## phosphorus in fcc copper at the (111)/(-1-15)[1-10] asymmetric tilt boundary (Σ = 9), substituting for Cu 0.3 Å from the boundary plane, one solute atom per 1.00 nm²
r²SCAN results
remark: this method missed its lab check
segregation energy from substitutional solution in bulk copper (negative when the solute is bound): -0.50 eV

## interfacial Pt in the Cu(111)/two-layer graphene coincidence supercell, substituting on the most open Cu site, one solute atom per 0.66 nm², matched at 12:13 surface cells, rotated by 16.1°, graphene strained by -1.5% and -1.5%
r2SCAN+rVV10 results
remark: not checked against measurements; an idealized interface, with no sites tried inside the graphene
segregation energy from substitutional solution in bulk copper (negative when the solute is bound): -0.18 eV